Computed values

dissociation of adsorbed MoO$_{2}$Br$_{2}$ into adsorbed MoO$_{2}$Br and Br on Mo(321); RPBE//rev-vdW-DF2 (remark: it probably has a faster way to split; only an estimate, as no saddle converged); energy barrier for the surface reaction from the adsorbed initial state: 0.18 eV; E$_{TS}$ relative to the gas-phase reactant: -4.24 eV
formation of ring-opened BBB* from cyclo[BBB]* on ruthenium (10$\bar{1}$5); optB88-vdW//rev-vdW-DF2 (remark: the same calculation in rev-vdW-DF2 missed its lab check); energy barrier for the surface reaction from the adsorbed initial state: 0.26 eV
the reaction SiHF2* → SiF2* + H* on Rh(111); rev-vdW-DF2 (remark: this method missed its lab check; the saddle is mainly another motion than the bond's breaking); energy barrier for the surface reaction from the adsorbed initial state: 0.01 eV
the reaction cyclo[CH(SiH2)CHCHCHCH]* → cyclo[CH(SiH)CHCHCHCH]* + H* on Si-terminated NbSi2(10-12); rev-vdW-DF2 (remark: this method missed its lab check); energy barrier for the surface reaction from the adsorbed initial state: 0.75 eV
CF$_{3}$C(O)CCO* → CC(CF$_{3}$)O* + CO* on Ir(211); rev-vdW-DF2 (remark: this method missed its lab check); energy barrier for the surface reaction from the adsorbed initial state: 0.70 eV
dissociation of SiCl$_{2}$N(C(CH$_{3}$)(NCH$_{3}$))(CH$_{3}$)* into Me-amd* and SiCl$_{2}$* on Ni/Si-terminated NiSi(111), Me-amd: N,N'-dimethylacetamidinate; r2SCAN+rVV10//rev-vdW-DF2 (remark: the same calculation in rev-vdW-DF2 missed its lab check); energy barrier for the surface reaction from the adsorbed initial state: 0.70 eV